Simulation summary

* bare TaN(100), cubic phase, distorted, bis(ethylbenzene)molybdenum adsorbed, cell footprint 1.54 nm²: r2SCAN+rVV10 (remark: a structure isn't fully relaxed; the adsorbed molecule has a nearly broken bond; the ideal slab's distortion is peculiar to this cell) shortest adsorbate–surface C–Ta distance (C of the adsorbate, Ta of the surface) 2.19 Å, shortest adsorbate–surface Mo–N distance (Mo of the adsorbate, N of the surface) 2.15 Å, shortest adsorbate–surface H–Ta distance (H of the adsorbate, Ta of the surface) 1.98 Å, largest relative Mo–C bond length change (elongation) in the adsorbed molecule 70 %, total Bader charge of the adsorbed molecule -0.86 e